DFT results

clean aluminum (111) surface, ordered monolayer of the alcohol C10H5F17O (R-OH → RO* + ½ H2, R = 1H,1H,2H,2H-perfluorodecyl), surface density 2.9 molecules per nm², 1 in each cell by rev-vdW-DF2 (remark: this kind of calculation missed its lab check; such tilts were far too large) → tail-group tilt (from surface normal) 47 deg